First-principles data

Crystal & Case & Theory & Remark & Cl-F bond length (min) [angstrom] & Cl-F bond length (max) [angstrom] & Cl(adsorbate)-O(surface) bond distance [angstrom] & z − z(top heavy atom of the adsorbate-free surface) [angstrom] \\
\hline
bare monoclinic ZrO2(-111) & Cl atom (bonded to 3 F, and to O of the surface) of intact adsorbed ClF3, coverage 0.75 per nm² & r²SCAN+rVV10 & at best metastable, as a reacted form is lower & 1.74 & 1.90 & 1.90 & 1.4 \\